Pd4InGe [Pnma] | r2SCAN | electrons per atom (filled shells, Ge 4s): 1.4 | band centre from the Fermi level (filled shells, Ge 4s): -9.41 eV | electrons per atom (filled shells, Ge 4p): 2.7 | band centre from the Fermi level (filled shells, Ge 4p): -4.29 eV
Cs2SiTe4 [C2/m] | r2SCAN+rVV10 shifted to the HSE06 gap | computed onset above band gap: 0.45 eV | onset of direct absorption at 10 per μm: 2.65 eV | direct absorption at 589 nm: 0.35 per μm | efficiency of an ideal solar cell 0.5 μm thick by direct absorption: 14.3 %